First-principles data

Formula, Space group, Theory, Co²⁺ ⁴T_1(F) absorption band energy [eV], ⁴T1(P) crystal-field transition energy of divalent cobalt [eV]
Cd4BeTe5, I-4, NEVPT2, 0.619, 2.22
rhombohedral ordered Cd0.8Zn0.2S, R3m, NEVPT2, 0.682, 2.27
orthorhombic Cs2Zn3S4, Ibam, NEVPT2, 0.787, 2.31
BeCdGe2P4, I-4, NEVPT2, 1.176, 2.51
CdTe, -, NEVPT2, 0.569, 2.19
monoclinic Mg2HgTe3, Cc, NEVPT2, 0.645, 2.24
orthorhombic HgCdPI, Pmma, NEVPT2, 0.559, 2.20
CaZn2P2, P-3m1, NEVPT2, 0.807, 2.26
CdZnTe2, I-42d, NEVPT2, 0.661, 2.24
tetragonal AgZn2GaSe4, I-42m, NEVPT2, 0.791, 2.33
orthorhombic Mg2ZnSe2S, Cmc2_1, NEVPT2, 0.814, 2.34
orthorhombic Mg2CdTeSe2, Cmc2_1, NEVPT2, 0.672, 2.26
tetragonal AgZn2InTe4, I-42m, NEVPT2, 0.728, 2.28
tetragonal ordered Cd0.5Zn0.5GeP2, I-4, NEVPT2, 1.105, 2.48
tetragonal BeCdSn2P4, I-4, NEVPT2, 1.047, 2.43
tetragonal ordered Mg0.5Zn0.5S, P-4m2, NEVPT2, 0.824, 2.35